First-principles data

HSE06 run on RuTa2 (Fmmm, orthorhombic) finished: volume = 16.4 Å³ per atom
PBEsol run on filled skutterudite Fe4EuSb12, Cr atom occupying a Fe lattice site (CrFe), on 1 of 8 sublattice sites (remark: not the ground state) finished: lattice constant a = 9.095 Å, mean distance from the doped site to its 6 nearest neighbours = 2.618 Å
HSE12 run on Ga3N2P(11-20) surface (P3m1, trigonal), slab thickness = 6.8 Å (remark: doubtful: it includes the strain energy of another functional's geometry) finished: surface energy = 0.69 J/m²
mBEEF run on Pd2AgSn (P4/mmm) finished: density of states within about 0.4 eV of the Fermi level = 0.470 states/eV per atom
r²SCAN+SOC run on Ru2Cu7Al3 (P3m1), neutral Al-on-Ru antisite (next to 4 Al, 9 Cu and 1 Ru), 36-atom cell finished: density of states within about 0.4 eV of the Fermi level = 0.414 states/eV per atom
HSE06 run on YRhAl4Ge2 (R-3m), Ni substituting for Rh, 1 in 4 (remark: doubtful) finished: substitution energy = 1.17 eV
LDA run on AlMnSi (Pnma, orthorhombic) finished: hole mass (harmonic mean over directions) = 1.177 m_e
PBEsol run on CrPd8 (I4/mmm), (100) surface, 8.2 Å film (remark: not the ground state) finished: net moment = 0.29 μB per atom
LDA run on thortveitite (scandium disilicate), neutral Sc-site vacancy (VSc), simulation box of 33 atoms finished: net spin moment of the cell = 3 μB, largest spin moment on one atom = 0.335 μB
PBEsol run on AgCu2Sc3Se6 (P-31m, trigonal) finished: volume = 19.3 Å³ per atom
r2SCAN run on delafossite silver indium oxide (R-3m, rhombohedral), Re atom occupying an In lattice site (ReIn), on 1 of 7 sublattice sites (remark: doubtful) finished: substitution energy = 1.91 eV
HISS run on Li2TlCl3 (P-4m2) finished: bulk modulus = 27 GPa
PBEsol run on Fe5Pt2PdNi2 (P4/mmm), (110) surface, 5.6 Å film finished: mean distance to the nearest neighbour = 2.483 Å, distance between the film's outermost nuclei = 3.859 Å, shortest distance between two atoms = 2.368 Å
PBEsol+SOC run on UGeTe (I4/mmm, tetragonal) (remark: doubtful) finished: net moment = 0.44 μB per atom
MS-PBEl run on perovskite VSmO3 (remark: doubtful) finished: density of states within about 0.4 eV of the Fermi level = 0.918 states/eV per atom, spin polarisation near the Fermi level = 38.57 %, largest spin moment on one atom = 5.256 μB
HSE06 run on CuAu3Mg4 (R-3m, rhombohedral), Ga atom occupying an Au lattice site (GaAu) (14-fold site), on 1 of 12 sublattice sites finished: density of states within about 0.4 eV of the Fermi level = 0.263 states/eV per atom